Computed values

Q: What does DFT-PBEsol give for Sn3Ge2 (space group Imm2) (at 0.5 GPa) (remark: without LO-TO splitting)?
A: The top zone-centre optical mode is 228 cm-1.